First-principles data

## Si(100)-2×1 surface with one NH2 and one H per dimer and all NH2 groups aligned on one side of the row, reaction N-H* + AlCl3 → N-AlCl2* + HCl (first ligand exchange), 1.18 nm² cell
transition-state theory on HSE06-D3(BJ)//r2SCAN+rVV10 with a ωB97M-V cluster correction results
remark: r2SCAN+rVV10 missed its lab check on barriers; the products lie above the transition state; the saddle may be that of another motion
decadic logarithm of the unimolecular rate constant (s⁻¹) for reaction of the adsorbed complex at 100 °C: 2.7
decadic logarithm of the unimolecular rate constant (s⁻¹) for reaction of the adsorbed complex at 200 °C: 5.0
decadic logarithm of the unimolecular rate constant (s⁻¹) for reaction of the adsorbed complex at 300 °C: 6.5
decadic logarithm of the unimolecular rate constant (s⁻¹) for reaction of the adsorbed complex at 400 °C: 7.6

## hydroxylated wurtzite ZnO(0001), with 5.6 bridging OH per nm², surface O atom (bonded to H and Zn, and to Hf of the adsorbate; donating an H bond to O; 0.5 Å above the adsorbate-free surface's top heavy atom; one of 2 alike) beside intact adsorbed Hf(NMe2)4, coverage 0.92 per nm²
r2SCAN ΔSCF on r2SCAN+rVV10 geometries results
remark: its lab check passed, but had no case like this; the slab has an unscreened polarization field; a bond of the surface opens
screening component of the substrate-referenced oxygen 1s binding-energy shift: 0.90 eV

## Be-Hf codoped zincblende GaN with 12.5% and 12.5% of the cations replaced, respectively, stress-free, one quasi-random Ga36Be6Hf6N48 cell
r2SCAN+rVV10 results
average QTAIM atomic charge of Ga: 1.63 e
average QTAIM atomic charge of Hf: 2.31 e
average QTAIM atomic charge of Be: 1.73 e
average QTAIM atomic charge of N: -1.73 e

## Cu2O (space group Pn-3m, no. 224), N incorporated on the O sublattice (N_O), net spin 2 μB at charge +1 and 1 μB at charge 0
DD-r2SCAN results
mass-weighted displacement ΔQ between charge states +1 and 0: 2.35 amu^½ Å
largest shift in atomic position between the relaxed +1 and 0 charge states: 0.12 Å

## clean RuAl(110) surface, ordered monolayer of the thiol C6HF5S (R-SH → RS* + ½ H2, R = pentafluorophenyl), 3.99 molecules per nm², 2 per cell
r2SCAN+rVV10 on rev-vdW-DF2 geometries results
remark: not checked against measurements; r2SCAN+rVV10's magnetism here may be an artefact; a packing with broken molecules is lower, so the layer may not last
monolayer formation energy per molecule from the uncoated substrate and the vapor (negative values favorable): -2.44 eV

## cubic GaSb, H–vacancy complex (H_i–v_Sb), in its lowest form at each charge
HSE06 results
remark: not checked against measurements
change in defect formation energy at -1.5% volumetric strain under hydrostatic deformation, charge state +2, Fermi level at the VBM: 90 meV
change in defect formation energy at +1.5% volumetric strain under hydrostatic deformation, charge state +2, Fermi level at the VBM: -96 meV
change in defect formation energy at +2% biaxial strain in the (001) plane, most favorable orientation, charge state +2, Fermi level at the VBM: 101 meV
strain-induced shift in formation energy for the lowest-energy defect orientation, uniaxial stress along [110], -1% strain, q = +2, EF = E_VBM: 147 meV
strain-induced shift in formation energy for the lowest-energy defect orientation, uniaxial stress along [110], +1% strain, q = +2, EF = E_VBM: 23 meV

## amorphous oxide of In and Zn in the atomic ratio 5:1, O atom (bonded to 4 In at 2.06 to 2.46 Å), defect-free, quenched sample 5
HSE06 on r2SCAN geometries results
remark: such values missed their lab check; a learned potential made the glass
oxygen-17 quadrupolar coupling C_Q: -3.39 MHz

## reaction Si(OH)3-H + HF2⁻ in water with NH4⁺, breaking the Si-H bond, 3 further explicit waters, etchant at 1 mol/L, its parts already together, associative path
r2SCAN-D4/SMD//B3LYP-D4 results
remark: this method missed its lab check; the change with temperature is unreliable
log10 of the reaction rate per bond in 1/s from the Eyring equation at 80 °C with the preassociated etchant complex at 1 M: 4.2

## monoclinic HfO2, vacancy–Ca complex (v_O–Ca_Hf), on the O site with 3 Hf neighbours at a mean 2.08 Å, net spin 0 μB at charge +2 and 1 μB at charge +1, in a metastable form at charge +1
r2SCAN results
remark: one charge is never the lowest (negative U); such values missed their lab check
Franck–Condon relaxation energy in charge state +1 after a vertical transition from charge state +2: 3.69 eV

## SiO2 (amorphous, surface OH: 4.1 nm⁻²), band of the Hf-N stretch of N bonded to two C and Hf (mixed with the N-C stretch of CH2 bonded to C and N; the 2nd highest in wavenumber of 3 such; one mode per cell) at the reacting site after the step O-H* + Hf(NEtMe)4 → O-Hf(NEtMe)3* + HNEtMe, 1.5 nm² cell
rev-vdW-DF2 results
remark: one small patch, and a learned potential made the glass; the product may have lower forms
average length of the stretching bonds: 2.025 Å

## oxidation by aqueous H2SO5 of the Si-Si bond at a (100)-like Si(OH)2-Si edge site of the H-terminated Si10 cage model of silicon, 3 further explicit waters, etchant at 1 mol/L, its parts already together, multistep oxidation
ωB97M-V/C-PCM//B3LYP-D4 results
remark: this method missed its lab check
ΔG of the reactant complex vs. separated reactants (25 °C): 15.5 kJ/mol
relative Gibbs energy of TS1 (Si-O bond forming and H transfer, 25 °C, separated reactants taken as zero): 77.2 kJ/mol
free energy of the adduct intermediate relative to the isolated reactants at 25 °C: 49.7 kJ/mol
ΔG(TS2) vs. separated reactants (Si–O forming, Si–Si and O–O breaking, 2 H transfers, 25 °C): 86.5 kJ/mol
relative free energy of the product complex (PC) at 25 °C, with the sum of the isolated reactants set to zero: -510.5 kJ/mol

## a regular Si-Si bond with added H and OH near the interface of Si4O5N2 on Si(001), 0.1 Å into the amorphous Si4O5N2 from interface 2
r2SCAN results
remark: one site in one model; shallow levels aren't counted; a lower structure may be missing; its depth differs with its charge
Fermi-level-independent charge state within the band gap of Si: 0.00 e